[r2SCAN ΔSCF] amorphous InGaZnO_x (In/Ga/Zn molar ratio 1/1/4), Zn atom (with a share of the trapped electrons; neighbours O at 1.89, 2.02 and 2.06 Å; nearest metal Ga at 2.35 Å; 2.35 Å from the defect) at interstitial H (charge -1; as a hydroxyl; nearest metals Zn at 2.3 Å, In at 2.6 Å, Ga at 2.7 Å, In at 2.8 Å and Ga at 2.8 Å) (remark: not checked against measurements; a learned potential made the glass; it may ionize in a larger cell; metals trap two of the electrons, and in HSE06 such forms are almost never as stable as charge +1; without the cell's charged background, about 0.2 eV higher per unit of positive charge): Zn 2p chemical shift in binding energy, referenced to the average of all Zn sites in the defect-free film = -0.08 eV
[HSE06 ΔSCF on r2SCAN geometries] amorphous InGaZnO_x (In/Ga/Zn molar ratio 3/1/2), Zn atom (neighbours O at 1.95, 1.95, 1.98 and 2.10 Å; nearest metal Ga at 2.98 Å), defect-free, melt-quenched sample 3 (remark: not checked against measurements; a learned potential made the glass): Zn 2p chemical shift in binding energy, referenced to the average of all Zn sites in the defect-free film = -0.09 eV
[r2SCAN ΔSCF] amorphous In-Ga-Zn oxide (In:Ga:Zn = 5:1:6), Zn atom (neighbours O at 1.95, 1.96 and 2.06 Å; H at 1.69 Å; nearest metal Zn at 2.74 Å; 1.69 Å from the defect) at an O vacancy holding one H (charge +1; as H on metal; the missing O was bonded to 2 In and 2 Zn; nearest metals Zn at 2.2 Å, In at 2.2 Å, Zn at 2.6 Å, Zn at 2.6 Å and In at 2.7 Å) (remark: not checked against measurements; a learned potential made the glass; without the cell's charged background, about 0.2 eV higher per unit of positive charge): Zn 2p chemical shift in binding energy, referenced to the average of all Zn sites in the defect-free film = 0.31 eV
[r2SCAN ΔSCF] amorphous InGaZnO_x (In/Ga/Zn molar ratio 1/3/2), Zn atom (neighbours O at 1.90, 1.92, 1.93 and 2.14 Å; nearest metal Zn at 2.84 Å; 2.73 Å from the defect) at interstitial H (charge +1; as a hydroxyl; nearest metals Ga at 2.5 Å, Zn at 2.7 Å, In at 2.8 Å, Ga at 3.4 Å and Ga at 3.4 Å) (remark: not checked against measurements; a learned potential made the glass; without the cell's charged background, about 0.2 eV higher per unit of positive charge): Zn 2p chemical shift in binding energy, referenced to the average of all Zn sites in the defect-free film = 0.25 eV